First-principles data

LDA predicts that VNbO4 (I-4m2) (+1% biaxial strain parallel to (100)) has a density of states within about 0.2 eV of the Fermi level of 0.619 states/eV per atom, a spin polarisation near the Fermi level of 89.01 % and a largest spin moment on one atom of 1.538 μB. SevenNet-0 (machine-learned potential) gives C49 HfGe2 (+4.5% [010]/[001] shear strain) an energy relative to the unstrained cell of 3.769 meV/atom and a shear stress of 1.590 GPa. PBEsol predicts that BeS2 (Cccm) (+4.5% biaxial strain in the (001) plane) (remark: doubtful) has a mean electronic relative permittivity of 7.124 and a long-wavelength refractive index (mean over directions) of 2.669. r2SCAN gives Sn2CGe (P3m1) a volume of 22.0 Å³/atom. PBE+D3(BJ) predicts that HgBiO2 (P21/m) (remark: doubtful) has a mean distance to the nearest neighbour of 2.188 Å, a lattice constant a of 6.134 Å and a lattice constant c of 7.107 Å. PBE gives Sn3Si2GeO12 (P2) (5 GPa) a volume of 13.1 Å³/atom. PBEsol gives TiMoAlC (P-3m1) (+1% biaxial strain parallel to (0001)) a density of states within about 0.2 eV of the Fermi level of 0.299 states/eV per atom, an energy relative to the unstrained cell of 2.535 meV/atom and a mean in-plane stress, positive in tension of 3.196 GPa. rev-vdW-DF2 gives SnGeO2 (P4/nmm) (+0.75% biaxial strain in the (001) plane) a strain normal to the (001) plane of -0.430 %. PBEsol predicts that ZrTiCo2P2 (P-4m2) has an elastic constant C13 of 122.6 GPa, an elastic constant C33 of 326.1 GPa, an elastic constant C44 of 94.96 GPa, a Poisson's ratio (Hill average) of 0.279, a longitudinal speed of sound in a polycrystal of 7.159 km/s and a transverse speed of sound in a polycrystal of 3.966 km/s. PBE+D3(BJ) predicts that ReSSe (P3m1) has a volume of 17.8 Å³/atom. PET-OMat-S (machine-learned potential) gives CoPd2Fe (P4/mmm) an energy of formation of -0.03 eV/atom. MACE-MPA-0+D3(BJ) (machine-learned potential) predicts that Zr3Si3N8 (R3) (-1% uniaxial deformation along [0001]) has an energy relative to the unstrained cell of 0.810 meV/atom and a uniaxial stress, positive in tension of -2.262 GPa.